Calculated properties

Compound, Symmetry, Functional, Density of states at the Fermi level [per eV per atom]
Tl2CoF6, C2/m, r2SCAN+U, 0.25
Ag6TeF12, R-3, DFT (r2SCAN), 0.38
Nb3MnFe8, R3m, DFT (r2SCAN), 0.73
Ti4TaRh5, P4/mmm, DFT (r2SCAN), 0.69
V2RhPt8, C2/m, DFT (r2SCAN), 0.94
TlBa6I5, C2/m, r2SCAN+rVV10, 0.42
BaPdGe2, Pmmn, DFT (r2SCAN), 0.30
Sr2AgGa3Ge4, P-4m2, DFT (r2SCAN), 0.29
Ni3Zn2In, P4/mmm, DFT (r2SCAN), 0.55
Ta3Mo, Cmmm, DFT (r2SCAN), 0.96
Ag3MnI2F6, C2/m, r2SCAN+U, 0.38
Sc2Co5P3, Cmc21, DFT (r2SCAN), 0.44
Nb2Co3Zn, P63/mmc, DFT (r2SCAN), 0.90
Ti6Mn5Ru, Immm, DFT (r2SCAN), 0.78
Pt6Cu5Sn, Cmmm, DFT (r2SCAN), 0.42
BaAg2VSe3S, P1, r2SCAN+rVV10, 0.11